Formula  Symmetry  System  Theory  Remark  Result
dissociative electron capture by gaseous MoHF3 to give MoHF2⁻ and atomic fluorine  -  -  r2SCAN-D4//ωB97X-D3(BJ)  not checked against measurements  thermochemical threshold energy at 0 K 4.06 eV
SiH3SiH2 on (CH3)3CN/Mo(110) at a precoverage of 2.9 (CH3)3CN/nm²  -  lateral cell area: 1.75 nm²  rev-vdW-DF2  an adsorbed state may be short-lived  net Bader charge on the adsorbate -0.58 e; work function change on adsorption 0.11 eV; highest harmonic wavenumber of the adsorbate 2144 cm-1
a-WO3 with 4.1 OH/nm² (W native oxide model)  -  reaction OH* + Hacac → acac* + H2O (Hacac = acetylacetone (enol)), slab cell with a surface area of 1.46 nm²  r2SCAN+rVV10  not checked against measurements; one patch of a glass that a learned potential made; other bonds change too  reaction energy (from the separated reactants to the adsorbed products) -0.03 eV; reaction energy (from the separated reactants to the separated products) 0.74 eV; desorption energy of the gaseous product 0.77 eV
low-density amorphous InGaZnO4 (4.75 g/cm³)  -  In atom (bonded to 5 O at 2.09 to 2.18 Å), pristine, quenched model 6  r2SCAN  such values missed their lab check, which had only other elements; a learned potential made the glass  quadrupole coupling C_Q of ¹¹⁵In 118 MHz; field-gradient asymmetry η 0.39
reaction Ru(EtCp)2(g) + 14 (CH3)2NNH2(g) → Ru(s) + 14 CH3NCH2(g) + 14 HCN(g) + 23 H2(g)  -  -  r2SCAN+rVV10//rev-vdW-DF2  this method missed its lab check, putting depositions too far uphill  electronic reaction energy 30.70 eV; reaction free energy with each gas at 1 bar (200 °C) -1.21 eV; reaction free energy with each gas at 1 bar (300 °C) -6.45 eV; reaction free energy with each gas at 1 bar (400 °C) -11.76 eV
hydroxylated (-111) surface of monoclinic HfO2, with 2.3 terminal OH, 2.3 bridging OH and 2.3 H2O per nm²  -  etch step *Hf + *OH + HCl(g) → *Hf-Cl + H2O(g) (HCl turning OH into H2O), A = 1.31 nm² per surface cell  rev-vdW-DF2//r2SCAN+rVV10  not checked against measurements; no saddle was found  overall barrier (largest rise from any state to a later one, desorption included) 1.00 eV
monoclinic ZrO2  P21/c  interstitial F next to interstitial H, charge +1, spin 1/2, about C1 symmetry, nucleus: Zr with 7 O at 2.06 to 2.33 Å and 1 F at 2.25 Å, 2.23 Å from the atom with the most spin  HSE06  the isotropic part is numerically unsure by about 3 MHz; the isotropic part lacks core polarization  principal ⁹¹Zr hyperfine value (smallest in size) 1.27 MHz; principal ⁹¹Zr hyperfine value (middle in size) 4.94 MHz; principal ⁹¹Zr hyperfine value (largest in size) 5.55 MHz
amorphous In-Ga-Zn-O (In:Ga:Zn = 3:1:1)  -  O atom (of a hydroxyl; neighbours In at 2.12 Å (which has 7 O), In at 2.18 Å (6 O); H at 0.992 Å; 0.99 Å from the defect) at interstitial H (charge +1; as a hydroxyl; nearest metals In at 2.4 Å, In at 2.8 Å, Zn at 2.8 Å, In at 2.8 Å and In at 2.9 Å), spectrum broadened by 1 eV, photon energies calibrated using the experimental ZnO peak  r2SCAN with half a core hole  not checked against measurements; a learned potential made the glass  peak cross-section of the O K-edge absorption (1st of 4 peaks) 0.67 Mb; peak cross-section of the O K-edge absorption (2nd of 4 peaks) 0.71 Mb; peak cross-section of the O K-edge absorption (3rd of 4 peaks) 0.85 Mb; peak cross-section of the O K-edge absorption (4th of 4 peaks) 1.23 Mb
F-covered SiO2(0001) (α-quartz, 9.7 F/nm²)  -  etch step (*O)2SiF2 + CF2(g) → (*O)SiF2-CF2-*O (CF2 inserting into the Si-O back bond), 1.44 nm² slab model  r2SCAN+rVV10  charges from the smooth valence density  Bader charge of the reacting O atom at the transition state -1.38 e; Bader charge of the reacting Si atom at the transition state 3.23 e; Bader charge of the reacting C atom at the transition state 1.15 e
an O vacancy near the interface of amorphous HfO2 on amorphous In3GaZn2O8  -  2.5 Å into the amorphous In3GaZn2O8 from interface 1, at a site bonded to 3 In + 1 Zn  HSE06  one site in one model; a metastable level; the glass itself may hold the carrier; this method missed its lab check  vertical level above valence band of amorphous In3GaZn2O8 (charge 0 to +1) 1.06 eV; relaxation energy after the vertical transition (charge 0 to +1) 1.07 eV; mass-weighted displacement ΔQ between the charge states (+1/0) 4.7 amu^½ Å
gaseous SiF3(OH)  -  name: trifluoro(hydroxy)silane  ωB97X-D3(BJ)  -  Si-F distance (center to ligand) 1.578 Å; Si-O distance 1.609 Å; smallest F-Si-F angle 107 degrees; largest F-Si-F angle 109 degrees; smallest F-Si-O angle 108 degrees; largest F-Si-O angle 112 degrees
AlH(CH3)Br* → AlH(CH3)* + Br* on the Al-terminated Al3Ta(110) surface  -  -  harmonic transition-state theory on RPBE//rev-vdW-DF2  no saddle was found on the path  log10 of the forward rate constant in s⁻¹ (200 °C) 10.4; log10 of the forward rate constant in s⁻¹ (300 °C) 11.0; log10 of the forward rate constant in s⁻¹ (400 °C) 11.5; log10 of the backward rate constant in s⁻¹ (300 °C, per site at unit coverages) 13.0; log10 of the reaction probability per collision from the gas (300 °C) 0.0
gaseous SiOF2⁺  -  doublet, cation of: difluorooxosilicon  ωB97X-D3(BJ)  -  harmonic wavenumber (mode 1 of 6 in ascending order) 256 cm-1; harmonic wavenumber (mode 2 of 6 in ascending order) 299 cm-1; harmonic wavenumber (mode 3 of 6 in ascending order) 332 cm-1; harmonic wavenumber (mode 4 of 6 in ascending order) 836 cm-1; harmonic wavenumber (mode 5 of 6 in ascending order) 1131 cm-1; harmonic wavenumber (mode 6 of 6 in ascending order) 1192 cm-1
surface-hydroxylated α-Al2O3(0001) with bridge-bonded OH at an areal density of 15.3 nm⁻²  -  band of the Mo-O stretch of O bonded to Al and Mo (mixed with the bend of OH bonded to two Al; one mode per cell) at the reacting site after the step O-H* + MoCl5 → O-MoCl4* + HCl, A_cell = 1.4 nm²  PBEsol  the product may have lower forms  mean length of the stretching bonds 1.711 Å
α-gallium nitride  -  interstitial O atom, total magnetic moment 1 μB for q = -1 and 0 μB for q = -2, metastable configuration at q = -2  DD-r2SCAN  one charge is never the lowest (negative U); such values missed their lab check  vertical photoionization energy (electron release from charge -2) 2.08 eV; vertical emission energy if radiative (hole capture at charge -2) 1.61 eV
wz-GaN:Li,Si with 2.08% Li and 4.17% Si as percentages of all cation sites  -  zero stress, one Ga45Si2LiN48 special quasirandom structure (SQS), single-domain  r2SCAN  the same calculation in r2SCAN+rVV10 missed its lab check  piezoelectric constant d33 2.5 pm/V; piezoelectric constant d31 -1.3 pm/V; piezoelectric constant d15 -2.9 pm/V; piezoelectric constant d33,f of a clamped film (along c) 1.88 pm/V